DFT results

Ga DB backed by three N atoms near the interface of SiO2 with the polar faces of GaN, 0.7 Å into the GaN from interface 1, the Ga face, (0001), of GaN against SiO2, total charge 0, reaction: among the atoms of Ga-H + HF, a step that breaks Ga-O and F-H and forms Ga-F and H-H by HISS (remark: one path at one site in one model; the H2 is bound to the site; an end point may not be fully relaxed; the path dips below its end; not checked against measurements) => reaction energy -0.68 eV